Calculated properties

When calcium at the lanthanum position complexed with an oxygen vacancy in rhombohedral LaAlO3 (charge +1, atom: Al with 5 O at 1.77 to 1.87 Å, 2.1 Å from the defect) is calculated with r2SCAN, the Bader charge of Al (ground state) is 2.48 e and the change in the Bader charge of Al (from the perfect crystal) is -0.04 e.